Simulation summary

Be6PbGe5P12 (P1) / r2SCAN meta-GGA / modulus of elasticity in shear: 66 GPa / modulus of elasticity in tension: 158 GPa
Ca3BeCdAs2S2 (R-3m) / r²SCAN+rVV10 / modulus of elasticity in shear: 42 GPa / modulus of elasticity in tension: 102 GPa
CaPbMgWO6 (Pc) / r²SCAN+rVV10 / modulus of elasticity in shear: 74 GPa / modulus of elasticity in tension: 190 GPa
RbScTe2 (I4/mcm) / r²SCAN+rVV10 / modulus of elasticity in shear: 10 GPa / modulus of elasticity in tension: 25 GPa
Sn5Ge (P4_2/n) / r2SCAN meta-GGA / modulus of elasticity in shear: 24 GPa / modulus of elasticity in tension: 62 GPa
irarsite (IrAsS) (P213) / r²SCAN+rVV10 / modulus of elasticity in shear: 125 GPa / modulus of elasticity in tension: 307 GPa
AcAgO2 (R-3m) / r2SCAN meta-GGA / modulus of elasticity in shear: 21 GPa / modulus of elasticity in tension: 58 GPa
Ti4MnCu3Cd2 (P4mm) / r2SCAN meta-GGA / modulus of elasticity in shear: 55 GPa / modulus of elasticity in tension: 143 GPa
Zr3Cu3Zn14 (Im-3) / r2SCAN meta-GGA / modulus of elasticity in shear: 69 GPa / modulus of elasticity in tension: 170 GPa
AlTaO4 (P3_121) / r2SCAN meta-GGA / modulus of elasticity in shear: 15 GPa / modulus of elasticity in tension: 23 GPa
RbBa3NbO6 (R-3c) / r2SCAN meta-GGA / modulus of elasticity in shear: 35 GPa / modulus of elasticity in tension: 90 GPa
double perovskite Ca2ScTaO6 / r2SCAN meta-GGA / modulus of elasticity in shear: 98 GPa / modulus of elasticity in tension: 247 GPa
KBa7Bi2SbTe3 (P2_1/m) / r²SCAN+rVV10 / modulus of elasticity in shear: 12 GPa / modulus of elasticity in tension: 31 GPa
Y3Zr2Sn2Sb (I4/mmm) / r2SCAN meta-GGA / modulus of elasticity in shear: 36 GPa / modulus of elasticity in tension: 93 GPa
Lu2Fe3O7 (Pnnm) / r2SCAN meta-GGA / modulus of elasticity in shear: 63 GPa / modulus of elasticity in tension: 166 GPa
NaGdTi16Ge14O48 (P1) / r²SCAN+U+rVV10 / modulus of elasticity in shear: 31 GPa / modulus of elasticity in tension: 78 GPa